DFT results

- NbSe2Cl2 (P-1, No. 2), 2D slab, 2-layer-thick film: HSE12 ionization energy 6.0 eV
- Ti2Ru3Ga intermetallic (P4/mmm, No. 123), neutral gallium monovacancy (V_Ga), supercell of 24 atoms: r2SCAN density of states within about 0.4 eV of the Fermi level 0.585 states/eV per atom
- NaLi2Sb (Fm-3m), (110) surface, 12.0 Å film: HSE06 calculated smallest direct gap 1.216 eV
- BeZnSi2As4 (I-4): GAM hole mass (harmonic mean over directions) 0.207 m_e
- CaNi2O5 (calcium nickel oxide) (Pmmn, No. 59), (100) facet, thickness t = 5.4 Å: HSE06 ionization energy 5.7 eV
- Ru6Y4SiGe9 (P1, No. 1), intermediate pair: SevenNet-0 (machine-learned potential) interaction energy of the pair (negative for attraction) -0.004 eV
- Co3ZnGa2 (P4/mmm), Al substituting for Co (next to 8 Ga), 1 in 12: SOGGA (remark: doubtful: it includes the strain energy of another functional's geometry) substitution energy 1.3 eV
- Ti6CN2O3 (C2/m, No. 12): PBEsol+DMFT calculated band gap 0.0 eV
- Zr2In9 intermetallic (P-3, No. 147), neutral zirconium monovacancy (V_Zr), 33-atom supercell, In-rich conditions: r2SCAN formation energy 0.0 eV
- delafossite AgAlO2 (R-3m), P substituting for O, 1 in 26: AM05 net spin moment of the cell 0.998 μB, largest spin moment on one atom 0.288 μB
- YCu4Zn2 intermetallic (I4/mmm, No. 139), (100) facet, thickness t = 12.7 Å: HSE06 density of states within about 0.2 eV of the Fermi level 0.300 states/eV per atom
- InMnF3 (indium manganese fluoride) (C2/m, No. 12), (100) facet, thickness t = 16.2 Å: HISS (remark: not the ground state) ionization energy 6.1 eV
- Sc3MnAl3Si2 (scandium manganese aluminum silicide) (P31m, No. 157): PBEsol+DMFT (remark: not the ground state) largest lasting moment of a d shell in the paramagnet 1.976 μB, largest instantaneous moment of a d shell 2.598 μB
- TiNb5Mo6 (Immm), (001) surface, 13.5 Å film: PBEsol work function 4.6 eV
- CaTi2N3 (calcium titanium nitride) (Immm, No. 71): LDA density of states within about 0.2 eV of the Fermi level 0.374 states/eV per atom
- ZnMgGe4O10 (C2, No. 5): rigid-ion Morse (force field) highest zone-centre vibration of the computed cell 951.8 cm⁻¹, energy of mixing from MgGe2O5 and ZnGe2O5 in the C2/c structure 0.203 meV/atom
- Ba2FeBiO6 (barium iron bismuth oxide) (Fm-3m, No. 225), (110) facet, thickness t = 5.8 Å: r2SCAN (remark: not the ground state) ionization energy 5.5 eV
- AuSbTe2 (Cmmm, No. 65): optB88-vdW density of states within about 0.4 eV of the Fermi level 0.488 states/eV per atom
- CaLaAuCu (F-43m), Eu substituting for Ca, 1 in 8: PBEsol density of states within about 0.4 eV of the Fermi level 0.794 states/eV per atom, spin polarisation near the Fermi level 16.06 %, net spin moment of the cell 7.029 μB, largest spin moment on one atom 6.775 μB
- D024 Pt3Ti (P6_3/mmc, No. 194), substitutional hafnium on the platinum site (Hf_Pt) (site 1 of 2), 1 of 24 replaced: PBEsol density of states within about 0.4 eV of the Fermi level 0.582 states/eV per atom
- Ca2Mg3Ga intermetallic (R-3m, No. 166), neutral magnesium monovacancy (V_Mg), supercell of 24 atoms: PBEsol density of states within about 0.4 eV of the Fermi level 0.647 states/eV per atom
- Sr2Ag2ZrS5 (strontium silver zirconium sulfide) (C2/m, No. 12), (010) facet, thickness t = 5.8 Å: LDA electron affinity 4.7 eV
- Ni5AsTe2 (I4/mmm, No. 139), 2D slab, 3-layer-thick film: rev-vdW-DF2 work function 4.3 eV
- K2HOBr(010) (P2_1/m, No. 11), thickness t = 4.2 Å: HSE06 distance between the film's outermost nuclei 3.222 Å, shortest distance between two atoms 0.956 Å
- Ba8CuGa2 intermetallic (C2/m, No. 12): PBEsol volume 39 Å³/atom
- Cs2KCrBr6 (Fm-3m), neutral Br vacancy, 30-atom cell: PBEsol net spin moment of the cell 10 μB, largest spin moment on one atom 3.445 μB
- MoNiB2 (Pnma), (001) surface, 13.4 Å film: PBEsol density of states within about 0.2 eV of the Fermi level 0.323 states/eV per atom
- Cr3N (P6322): mBEEF calculated band gap 0.0 eV
- ordered In0.25Al0.75N (Pm, No. 6): r2SCAN lattice constant a 7.565 Å, lattice constant b 3.196 Å, lattice constant c 7.654 Å
- Hf3Ir3GaGe2 (P-62m), (10-10) surface, 11.3 Å film: PBEsol surface energy 2.7 J/m2
- Be17Hf2 (R-3m), neutral Be vacancy (12-fold site), 38-atom cell, Be-rich: HSE06 (remark: doubtful: it includes the strain energy of another functional's geometry) formation energy 2.1 eV
- YRh4B4 (P42/nmc), S substituting for B, 1 in 16: PBEsol density of states within about 0.4 eV of the Fermi level 0.381 states/eV per atom